Computed values

According to ωB97X-D3(BJ), gaseous ReO2Cl3⁻ (doublet, anion of: trichlorodioxorhenium) has a rhenium–oxygen distance (centre to ligand) of 1.695 Å, a center-to-ligand d_min(Re–Cl) of 2.318 Å, a longest center-to-ligand Re–Cl distance of 2.379 Å, a narrowest Cl–Re–Cl angle of 87 deg, a maximum Cl–Re–Cl valence angle of 174 deg and a smallest Cl–Re–O valence angle of 92 deg.
According to ωB97X-D3(BJ), gaseous ReO2Cl (name: chlorodioxorhenium) has a rhenium–oxygen distance (centre to ligand) of 1.675 Å, a R_Re–Cl of 2.209 Å, a ∠Cl–Re–O of 123 deg and an O–Re–O interatomic angle of 114 deg.
According to ωB97X-D3(BJ), gaseous ReO3F (name: fluorotrioxorhenium) has a rhenium–oxygen distance (centre to ligand) of 1.684 Å, a R_Re–F of 1.843 Å, a ∠F–Re–O of 110 deg and an O–Re–O interatomic angle of 109 deg.
According to ωB97X-D3(BJ), gaseous ReO3Br (name: bromotrioxorhenium) has a rhenium–oxygen distance (centre to ligand) of 1.686 Å, a R_Re–Br of 2.372 Å, a ∠Br–Re–O of 109 deg and an O–Re–O interatomic angle of 110 deg.